DFT results

| compound | symmetry | system | theory | remark | result |
|---|---|---|---|---|---|
| rutile-type TiO2 with 2 substitutional Sc on the Ti sublattice and 1 vacancy on the O sublattice per 8-formula-unit cell | - | single-domain epitaxial (110) film at 0 K, biaxial strain of +2%, fixed cell, most stable of the arrangements tested, Cm phase, ideal rutile frame with a ≤ b | DFT-PBEsol | the same calculation in r2SCAN+rVV10 missed its lab check; functionals disagree on whether it's polar; for one orientation of the dopants; the cell is polar, so this may be a frozen ferroelectric's response; r2SCAN+rVV10 missed a lab check of how strain shifts anatase's soft mode; undoped rutile TiO2 comes out much too soft | out-of-plane ΔP at 1 MV/cm (softer polarity) 2.15 μC/cm²; electrostatic energy density stored at 1 MV/cm in the dielectrically softer direction along the film normal 1.10 J/cm³ |
| solid Ba(C2H12B2N)2(dme) (C2H12B2N has SMILES [BH3-][N+]([BH3-])(C)C) | - | molecules joined by long bonds, space group P21/c, 4 formula units per primitive cell | rev-vdW-DF2 | this method missed its lab check on differences between like compounds; this functional's sublimation energies depend on the pseudopotentials | energy of sublimation in the static-lattice approximation 189.5 kJ/mol; enthalpy of sublimation at 298 K, estimated as the static sublimation energy minus 2RT 184.6 kJ/mol; cohesive energy of the crystal relative to unrelaxed molecules 240.6 kJ/mol; ΔE_relax (isolated molecule, crystal geometry → optimized geometry) -51.1 kJ/mol |
| zinc-blende Si0.5Ge0.5 | - | H_i, an ordered alloy, charge 0, spin 1/2, about C3v symmetry, nucleus: Si with 4 Ge at 2.40 to 2.41 Å, 6.11 Å from the atom with the most spin, mean of 3 alike | DFT-HSE06 | this charge is never the stable one; probably depends on the cell's size; sensitive to the k-mesh; the isotropic part lacks core polarization | ²⁹Si A-tensor principal component of least magnitude -1.26 MHz; ²⁹Si principal hyperfine coupling constant (intermediate in magnitude) -1.68 MHz; silicon-29 hyperfine interaction along the principal axis of strongest coupling -6.08 MHz |
| gaseous AuS | - | name: gold monosulfide | binary-encounter-Bethe (BEB) theory on Hartree-Fock orbitals with an ωB97M-V threshold | not checked against measurements; Hartree-Fock's electronic state may differ from DFT's | Maxwellian electron-impact ionization rate coefficient at Te = 2 eV 4.2e-16 m³/s; Maxwellian electron-impact ionization rate coefficient at Te = 3 eV 3e-15 m³/s; Maxwellian electron-impact ionization rate coefficient at Te = 5 eV 1.7e-14 m³/s; Maxwellian electron-impact ionization rate coefficient at Te = 10 eV 7.6e-14 m³/s |
| a-AlN | - | reaction Al-N + NH3 → Al-NH2 + H-N of one molecule with one Al-N bond, at one 2.06 Å bond picked as typical, with the attacked Al bonded to 4 N, and the leaving N to 5 Al at angles of 90°, 96°, 110° and 154° to the bond | PBE0-D3(BJ) on r²SCAN+rVV10 geometries | a learned potential made the glass | calculated band gap at Γ of the host cell before the molecule is added 4.14 eV |
| periodically repeated stack of (100)-oriented TiO2 and SnO2 layers on a common anatase lattice | - | 1:1 cation layers per repeat, no external stress | DFT (LDA) | not checked against measurements | energy relative to 0.5 anatase TiO2 + 0.5 rutile SnO2 219.0 meV per formula unit |
| CH2CHNH2 on a NiSi(010) surface terminated by both Ni and Si atoms (indexed with b < a < c) | - | - | rev-vdW-DF2 | this method missed its lab check on binding energies | harmonic Gibbs free energy of adsorption at 10 Pa and 200 °C -0.91 eV; harmonic Gibbs free energy of adsorption at 10 Pa and 300 °C -0.61 eV; harmonic Gibbs free energy of adsorption at 10 Pa and 400 °C -0.31 eV |
| SiMe3(NEt2) adsorbed on bare Mo(110) | - | molecularly adsorbed at 0.89 per nm² | r²SCAN+rVV10 | - | shortest N-Mo bond length between adsorbate and surface 2.62 angstrom; largest Δr(Si–N) upon adsorption 0.088 angstrom; largest Δr(C–N) upon adsorption 0.034 angstrom; largest Δr(C–H) upon adsorption 0.027 angstrom |
| Kr–Lu pair (neutral atoms, isolated) | - | lowest-energy state found, zero impact parameter, as a function of c.m. collision energy | scalar-relativistic Hartree-Fock | not checked against measurements | minimum internuclear distance at a collision energy of 1 eV 2.713 angstrom; minimum internuclear distance at a collision energy of 3 eV 2.255 angstrom; minimum internuclear distance at a collision energy of 10 eV 1.870 angstrom; minimum internuclear distance at a collision energy of 30 eV 1.542 angstrom; minimum internuclear distance at a collision energy of 100 eV 1.198 angstrom; minimum internuclear distance at a collision energy of 300 eV 0.926 angstrom |
| aluminum oxide | - | O knock-on, corundum-type, 4-fold Al coordination, 190-atom cell, T = 0 K, single 24.8 eV recoil event along [-0.2 -0.8 1 -0.17], 61° from the vector to a bonded neighbor, aimed to pass 0.9 Å from the Al atom 3.1 Å ahead | RPBE on r²SCAN geometries | not checked against measurements | trajectory's peak potential energy above that of the defect-free crystal 19.42 eV |
| H2O2-induced oxidation in water of the Ga–As linkage in a Ga(OH)2(H2O)–AsH2 cluster representing GaAs | - | 1 further explicit water, etchant at 1 mol/L, multistep oxidation | ωB97M-V/C-PCM//B3LYP-D4 | this method missed its lab check; B3LYP-D4 and ωB97M-V disagree, so the saddle may be misplaced; probably too high, as this functional overestimates saddles with a long O-O bond; the metal has fewer neighbors than in many solids, so may react far more easily than its film; the metal may hold too few waters; ωB97M-V's barriers on metals are below measured ones | Gibbs free energy of activation ΔG‡ at 25 °C for the greatest climb from the reactants or any previously reached minimum 113.6 kJ/mol; decadic logarithm of the Eyring–Polanyi rate per bond in s⁻¹ at 25 °C with etchant at 1 mol dm⁻³ -7.1 |
| insertion MoCl5(g) + SiF2(g) → Mo(SiClF2)Cl4(g) | - | - | ωB97X-D3(BJ) | - | q_Hirshfeld(Mo) in the product 0.52 e; q_Hirshfeld(Si) in the product 0.37 e |
| diamond cubic silicon | Fd-3m, #227 | S_Si–V_Si, charge -1, spin 1/2, about Cs symmetry, nucleus: S with 3 Si at 2.31 Å, part of the defect, 3.76 Å from the atom with the most spin | DD-PBE0 on HSE06 geometries | sensitive to the k-mesh; rough, as it's sensitive to the k-mesh; the isotropic part lacks core polarization | ³³S Fermi contact hyperfine coupling -2.66 MHz; dipolar part T of the ³³S hyperfine tensor (A∥ = A_iso + 2T) 0.32 MHz |
| Co(0001) with an adatom | - | reaction CoCl2(CO)2* → CoCl2(CO)2(g) at the added Co atom (originally bonded to 3 Co), 1.31 nm² surface cell | rev-vdW-DF2//r²SCAN+rVV10 | not checked against measurements; a state may be metastable; another spin state is close in energy | etch product desorption energy 3.82 eV |
| vacancy-compensated Y-doped Pca2₁ Hf0.5Zr0.5O2, Y on 6.25% of cation sites and vacancies on 1.56% of O sites | - | (001) film, +3% biaxial strain, one Hf15Zr15Y2O63 SQS, lowest-barrier unconstrained switching path found, 32 f.u. | DFT (LDA) | not checked against measurements; the path passes a structure below both polar states; its saddle is one of uniform reversal | polarisation switching barrier 19.6 meV per formula unit |
| amorphous indium-zinc oxide (1:1 In:Zn) | - | Zn atom (neighbours O at 1.84, 1.89 and 2.01 Å; nearest metal Zn at 2.82 Å; 2.4 Å from the defect) at an O vacancy (charge +1; the missing O was bonded to 1 In and 3 Zn; nearest metals In at 1.7 Å, Zn at 2.2 Å, Zn at 2.4 Å, Zn at 2.9 Å and Zn at 3.3 Å) | LAK on r²SCAN geometries | not checked against measurements; a learned potential made the glass; it may ionize in a larger cell; the isotropic part lacks core polarization; this form is never the stable one in HSE06 | isotropic HFCC of ⁶⁷Zn 1.8 MHz; principal ⁶⁷Zn HFCC (smallest in magnitude) -0.2 MHz; ⁶⁷Zn hyperfine principal value (intermediate in magnitude) -5.3 MHz; principal value of A(⁶⁷Zn) with the largest magnitude 11.0 MHz |
| H2S on clean β-Si3N4(0001) | - | molecularly adsorbed at 0.67 per nm² | HSE06-D3//r²SCAN+rVV10 | not checked against measurements; the surface is metastable, as it has a lower form; at best metastable, as a reacted form is lower in r2SCAN+rVV10 | adsorption energy (negative if bound) -1.61 eV |
| HfB2 | P6/mmm | Ru migration by the vacancy mechanism, on Hf's site, paired with a vacancy of Hf, rich limits set by the pure elements or spontaneous vacancies, ignoring other compounds | RPBE on r²SCAN geometries | the same calculation in r2SCAN missed its lab check; may not be converged with the cell's size; a lower path may be missing; diffusion in real samples may be far faster | diffusion activation energy at the equilibrium vacancy concentration under Hf-rich conditions 8.95 eV; diffusion activation energy at the equilibrium vacancy concentration under B-rich conditions 6.02 eV |
| pre-reaction complex of the gas-phase ligand exchange IrF6 + Al(CH3)2Cl → IrClF5 + Al(CH3)2F | - | S = 3/2 | PW6B95-D3(BJ)//ωB97X-D3(BJ) | not checked against measurements; strong spin-orbit coupling is left out | enthalpy relative to the separated reactants at 298 K -185.0 kJ/mol |
| monoclinic HfO2 | P21/c | F on O's site next to N on O's site, charge -1, spin 1/2, on the O site with 4 Hf at a mean 2.20 Å and the O site with 3 Hf at a mean 2.08 Å, about C1 symmetry, nucleus: Hf with 7 O at 2.07 to 2.24 Å, 3.19 Å from the atom with the most spin | DFT-HSE06 | - | spin density integrated over the atom's Voronoi cell 0.174 electrons; s contribution to the site's PAW-sphere spin magnetisation 0.001 electrons; atomic p spin population ρp (PAW sphere) 0.003 electrons; d-orbital spin population in the atom's PAW sphere 0.144 electrons |
| amorphous multicomponent oxide with In, Ga and Zn cations in a mole ratio of 2:2:1 | - | O atom (bonded to 1 Ga and 2 Zn; 3.37 Å from the defect) at interstitial H (charge -1; as H on metal; nearest metals Ga at 1.7 Å, Zn at 1.8 Å, Zn at 2.7 Å, Ga at 3.0 Å and Ga at 3.1 Å) | HSE06 on r²SCAN geometries | such values missed their lab check; a learned potential made the glass; usually not the lowest form at this charge | ¹⁷O quadrupolar coupling constant C_Q 3.51 MHz |
| Al–Sn pair (neutral atoms, isolated) | - | lowest-lying state found, measured from the free-atom dissociation limit | scalar-relativistic Hartree-Fock | not checked against measurements | two-body interaction energy at 0.6 Å separation 719.1 eV; two-body interaction energy at 0.7 Å separation 449.2 eV; two-body interaction energy at 0.8 Å separation 282.5 eV; two-body interaction energy at 0.9 Å separation 175.0 eV; two-body interaction energy at 1 Å separation 110.9 eV; two-body interaction energy at 1.1 Å separation 72.40 eV |
| gaseous BH(AsH3) | - | name: (arsine)hydridoboron | ωB97X-D3(BJ) | a ground state's spin is unsure; a species has a lower, rearranged form; the neutral has a lower form | zero point energy (ZPE) 0.927 eV; lowest harmonic vibrational wavenumber 251 cm⁻¹; highest vibrational frequency in the harmonic approximation 2696 cm⁻¹ |
| amorphous In-Ga oxide (In:Ga = 1:2) | - | O atom (bonded to 1 In and 2 Ga; 3.18 Å from the defect) at an O vacancy (charge +2; the missing O was bonded to 4 Ga; nearest metals Ga at 2.1 Å, Ga at 2.1 Å, Ga at 2.1 Å, Ga at 2.2 Å and Ga at 3.3 Å) | DFT-r2SCAN | not checked against measurements; a learned potential made the glass; without the cell's charged background, about 0.2 eV higher per unit of positive charge; with the core hole its sign may differ | ΔEB(O 1s, initial state) with respect to the pristine-film O average -0.32 eV; O 1s binding energy shift in the initial-state approximation, relative to the same atom without the defect -0.11 eV |
| regular Si-O bond near the interface of orthorhombic Hf0.5Zr0.5O2(100) on amorphous SiO2 | - | 0.6 Å into the amorphous SiO2 from interface 1, total charge 0, reaction: among the atoms of Si-O + HF, a step that breaks Hf-O, Hf-O, Si-O, Si-F and O-H and forms Hf-O, Hf-O, Si-F, Si-O and O-H | DFT-r2SCAN | one path at one site in one model; may include a change elsewhere in the stack; not checked against measurements | IS energy referenced to the separated reactants, neutral site and gas-phase HF -1.05 eV; final-state energy on the reaction path, measured from the unreacted neutral site and isolated HF 0.88 eV |
| (0001) face of 4H-SiC, each outermost silicon atom capped by one OH, after exchanging 1.0 OH per square nanometer for fluorine | - | reaction OH(surface) + 1/2 F2(g) → F(surface) + 1/2 O2(g) + 1/2 H2(g), 0.98 nm² surface cell | rev-vdW-DF2//r²SCAN+rVV10 | r2SCAN+rVV10 missed its lab check on metals; on the hexagonally stacked one of this polytype's two terraces; the starting surface has a lower form | cumulative average reaction energy up to this coverage, starting from zero -0.43 eV |
| Al–La pair (neutral atoms, isolated) | - | lowest-lying state found, measured from the free-atom dissociation limit | scalar-relativistic LDA | not checked against measurements | two-body interaction energy at 0.25 Å separation 7704.7 eV; two-body interaction energy at 0.3 Å separation 5119.9 eV; two-body interaction energy at 0.35 Å separation 3496.3 eV; two-body interaction energy at 0.4 Å separation 2438.9 eV; two-body interaction energy at 0.45 Å separation 1756.2 eV; two-body interaction energy at 0.5 Å separation 1305.9 eV |
| amorphous multicomponent oxide with In, Ga and Zn cations in a mole ratio of 1:3:6 | - | O atom (bonded to 1 In and 2 Zn; 2.82 Å from the defect) at interstitial H (charge -1; as H on metal; nearest metals Zn at 1.6 Å, Zn at 1.7 Å, Ga at 2.3 Å, Zn at 2.8 Å and In at 3.1 Å) | DFT-r2SCAN | such values missed their lab check; a learned potential made the glass; usually not the lowest form at this charge | ¹⁷O quadrupolar coupling constant C_Q 3.99 MHz; ηQ 0.13 |
| oxidation of the Ge–Sn bond in the GeSn cluster model GeH3-SnH3 by HO2⁻ in water | - | +3 explicit H2O, 1 M etchant, 1-step oxidation | ωB97M-V/SMD//B3LYP-D4 | this method missed its lab check | Gibbs energy change ΔG for forming the prereaction complex from the separated reactants at 25 °C 18.5 kJ/mol; Gibbs energy of the transition state relative to the separated reactants (Ge-O forms, Sn-O forms, Ge-Sn breaks, O-O breaks and H transfer, 25 °C) 107.5 kJ/mol; relative Gibbs energy of the post-reaction complex (25 °C, separated reactants as zero) -323.5 kJ/mol |
| Na interstitial in a-La2O3 | - | charge state +1, EF at midgap, averaged over the lowest-energy site of each cell | r²SCAN+rVV10 on r²SCAN geometries | not checked against measurements; a learned potential made the glass; the glass settled further in some cells | formation energy with μ_Na = E(bulk Na) -1.45 eV; insertion energy relative to an isolated Na atom -2.58 eV |
| gas-phase reaction SnH3Et → SnH2Et + H | - | - | PBE0-D3(BJ) | - | enthalpy of bond dissociation at 298 K 305.7 kJ/mol; ΔrS(298 K, 1 bar) 117 J/(mol K) |
| the reactant complex of the gas-phase reaction HfCpCl3 + Si(OH)3(Si(OH)3) → Hf(Si(OH)3)CpCl2 + SiCl(OH)3 | - | singlet; second reactant: a molecular model of an oxygen vacancy, which is an Si-Si bond; surface modeled: silica | PW6B95-D3(BJ)//ωB97X-D3(BJ) | not checked against measurements | enthalpy relative to the separated reactants at 298 K -111.1 kJ/mol |